Calculated properties

## Zr2ZnC [Cmcm]
r²SCAN results
elastic stiffness C11: 290 GPa
elastic stiffness C12: 66.3 GPa
elastic stiffness C13: 74.0 GPa
elastic stiffness C22: 226 GPa
elastic stiffness C23: 53.1 GPa
elastic stiffness C33: 317 GPa

## C7H8Cl3N4ORe [P-1]
r2SCAN+rVV10 results
elastic stiffness C44: 10.8 GPa
elastic stiffness C55: 5.0 GPa
elastic stiffness C66: 4.3 GPa
elastic stiffness C14: 1.8 GPa
elastic stiffness C15: 0.6 GPa
elastic stiffness C16: -1.8 GPa

## BaMnF6 [R-3m]
r2SCAN+U results
elastic stiffness C11: 101 GPa
elastic stiffness C12: 42.1 GPa
elastic stiffness C13: 30.2 GPa
elastic stiffness C33: 130 GPa
elastic stiffness C44: 18.6 GPa
elastic stiffness C14: -0.1 GPa

## Bi4CoS7 [C2/m]
r²SCAN results
elastic stiffness C44: 11.2 GPa
elastic stiffness C55: 20.2 GPa
elastic stiffness C66: 36.7 GPa
elastic stiffness C15: 1.9 GPa
elastic stiffness C25: -1.3 GPa
elastic stiffness C35: -0.9 GPa